First-principles data

[vdW-DF3-opt1] TiSnPtSe6 in #156, +2% strain applied along the [1-100] axis: density of electronic states g(E) within roughly 0.2 eV on either side of the Fermi level = 0.233 states/eV per atom
[DFT-r2SCAN] VRu in #74: density of electronic states g(E) within roughly 0.2 eV on either side of the Fermi level = 0.862 states/eV per atom, Fermi velocity averaged over the Fermi surface = 3.779 10⁵ m/s, Hill shear modulus = 118.8 GPa, E_Hill = 310.1 GPa, energy relative to the CsCl-type phase = 7.24 meV atom⁻¹, Poisson's ratio (Voigt–Reuss–Hill average) = 0.305
[DFT-r2SCAN] ordered Sn0.625Si0.375 in #115: density of electronic states g(E) within roughly 0.2 eV on either side of the Fermi level = 0.079 states/eV per atom
[MN12-SX] TaIrCoZn in #216: density of electronic states g(E) within roughly 0.2 eV on either side of the Fermi level = 0.198 states/eV per atom, spin polarisation in the vicinity of the Fermi level = 99.75 %, highest spin moment of any atom = 1.571 μ_B
[DFT-PBEsol] InBAs2 in P3m1, on the lattice of InBP2: density of electronic states g(E) within roughly 0.2 eV on either side of the Fermi level = 0.227 states/eV per atom
[BLYP] Au6InSn2 in #12, [100], [010] shear strain component = +1.5%: density of electronic states g(E) within roughly 0.2 eV on either side of the Fermi level = 0.334 states/eV per atom
[rSCAN] ordered Sn0.5Ge0.5 in #38, -1.5% strain applied along the [100] axis: density of electronic states g(E) within roughly 0.2 eV on either side of the Fermi level = 0.375 states/eV per atom
[DFT-HSE06] TiMo2TaSi4 in #25, +2.4% isotropic strain within the (100) plane: density of electronic states g(E) within roughly 0.2 eV on either side of the Fermi level = 0.288 states/eV per atom
[DFT-PBEsol] Nb2Pt in #129: density of electronic states g(E) within roughly 0.2 eV on either side of the Fermi level = 0.823 states/eV per atom, Hill shear modulus = 63.83 GPa, E_Hill = 174.3 GPa, elastic stiffness coefficient c11 = 283.1 GPa, elastic stiffness coefficient c12 = 194.7 GPa, elastic stiffness coefficient c13 = 160.3 GPa
[BEEF-vdW] Mo8Cr in #139: density of electronic states g(E) within roughly 0.2 eV on either side of the Fermi level = 0.657 states/eV per atom
[DFT-r2SCAN] GeSnC in Ima2: density of electronic states g(E) within roughly 0.2 eV on either side of the Fermi level = 0.342 states/eV per atom
[MVS] Fr2Pd2Br3Cl3 in #166 (remark: doubtful: a missing or small moment may come from starting with too little spin, or none): density of electronic states g(E) within roughly 0.2 eV on either side of the Fermi level = 0.251 states/eV per atom
[DFT (LDA)] CoNi2In in #123: density of electronic states g(E) within roughly 0.2 eV on either side of the Fermi level = 1.251 states/eV per atom, Fermi velocity averaged over the Fermi surface = 1.947 10⁵ m/s, spin polarisation in the vicinity of the Fermi level = -59.06 %, highest spin moment of any atom = 1.557 μ_B
[AM05] NbAlCo in #194, lattice fixed to that of NbRuCo: density of electronic states g(E) within roughly 0.2 eV on either side of the Fermi level = 0.499 states/eV per atom, highest spin moment of any atom = 0.000 μ_B
[DFT-PBEsol] Rh2NiAl4 in R-3m, -1.5% biaxial strain in the (0001) plane: density of electronic states g(E) within roughly 0.2 eV on either side of the Fermi level = 0.271 states/eV per atom, strain energy per atom = 6.098 meV atom⁻¹, average in-plane stress (tensile positive) = -4.710 GPa
[DFT-PBEsol] ZrNbGa4 in #191: density of electronic states g(E) within roughly 0.2 eV on either side of the Fermi level = 0.895 states/eV per atom
[DFT-r2SCAN] ordered Hf0.2Zr0.8N in #139, (110) plane strained biaxially by +2.25%, remaining dimensions unchanged: density of electronic states g(E) within roughly 0.2 eV on either side of the Fermi level = 0.331 states/eV per atom, strain energy per atom = 23.17 meV atom⁻¹, average in-plane stress (tensile positive) = 13.28 GPa
[DFT-PBEsol] FeCo2PdNi4 in #115: density of electronic states g(E) within roughly 0.2 eV on either side of the Fermi level = 1.150 states/eV per atom, spin polarisation in the vicinity of the Fermi level = -69.17 %, highest spin moment of any atom = 2.650 μ_B, E_MAE (easy axis > 0) = -0.022 meV atom⁻¹, MAE density (easy axis if positive) = -0.317 MJ/m³, atomic orbital magnetic moment (most magnetic element) = 0.046 μ_B
[rev-vdW-DF2] NbMo2Te6 in #187: density of electronic states g(E) within roughly 0.2 eV on either side of the Fermi level = 0.414 states/eV per atom
[r2SCAN+SOC] La3Cu2Sn4 in C2/m, -1% biaxial strain in the (100) plane: density of electronic states g(E) within roughly 0.2 eV on either side of the Fermi level = 0.429 states/eV per atom
[DFT-PBEsol] V2Rh3 in #139: density of electronic states g(E) within roughly 0.2 eV on either side of the Fermi level = 1.218 states/eV per atom
[DFT-r2SCAN] Nb6W in R-3: density of electronic states g(E) within roughly 0.2 eV on either side of the Fermi level = 1.165 states/eV per atom
[rVV10] VMnFeGa in #216: density of electronic states g(E) within roughly 0.2 eV on either side of the Fermi level = 0.704 states/eV per atom, Fermi velocity averaged over the Fermi surface = 1.869 10⁵ m/s, spin polarisation in the vicinity of the Fermi level = -83.92 %, Hill shear modulus = 106.4 GPa, E_Hill = 272.8 GPa, elastic stiffness coefficient c11 = 310.7 GPa
[rev-vdW-DF2] Mo2TiS6 in #162: density of electronic states g(E) within roughly 0.2 eV on either side of the Fermi level = 0.503 states/eV per atom